DFT results

r2SCAN meta-GGA run on Fe3Ir13 [#229] finished: surface energy weighted by Wulff facet area fractions = 2.56 J/m^2, Wulff shape flatness = 1, crystal elongation from the Wulff construction = 1, sphericity of the equilibrium crystal shape = 0.93, ΔEf (5 nm particle) = 0.215 eV atom⁻¹